Calculated properties

[PBEsol] Ti2TaN3 (P-3m1), neutral N-site vacancy (VN) (site 3 of 3), cell size N_atoms = 48: average outward relaxation of the first-neighbor shell around the defect = 0.001 angstrom, max. displacement of host atoms = 0.067 angstrom
[PBE] 6H-zinc monosulfide (P63mc), neutral S-site vacancy (VS) (site 1 of 3), cell size N_atoms = 36: average outward relaxation of the first-neighbor shell around the defect = -0.159 angstrom, max. displacement of host atoms = 0.773 angstrom